Ga1 N1, Ca_Ga-Be_Ga associate, charge -1, spin 1/2, about C1 symmetry, nucleus: Ga with 4 N at 1.94 to 1.96 Å, 4.46 Å from the atom with the most spin; PBEsol on HSE06 geometries (remark: the isotropic part lacks core polarization); gallium-69 contact hyperfine constant: 16.1 MHz; dipolar hyperfine coupling T(⁶⁹Ga) (A∥ = A_iso + 2T): 8.90 MHz